First-principles data

## zincblende InP, P on the In site, q = +1, point group T$_d$
PBEsol at r²SCAN's lattice results
remark: the structure changed as it relaxed; the cell may be too small
⟨d(P–P)⟩ over 4 P neighbors of the defect P (64-site cell, single k-point): 2.339 Å